At the r2SCAN meta-GGA level, a pair made of Si on the Hf site and Sr on the Hf site in ordered Hf0.5Zr0.5O2 (Pc) (polar orthorhombic phase, Hf and Zr in alternate (001) planes, charge -2, C1 symmetry, local vibrational mode: the highest of 3) (remark: its lab check passed, but had no case like this) shows a harmonic wavenumber ν̃ of 885 cm^-1 and a harmonic wavenumber for ²⁸Si → ³⁰Si isotopic substitution at the Si atom of the defect of 879 cm^-1.

At the PBEsol on r2SCAN geometries level, an extra Ir atom in amorphous WO3 (charge +3, mean over cells) (remark: not checked against measurements; a learned potential made the glass; an electronic state is unsure; a saddle is unconfirmed; the glass settles at the lowest site, which raises the barrier; may be too low, as a lower state was found; a lower path may be missing) shows an Em (10 Å, from lowest-energy site) of 3.40 eV.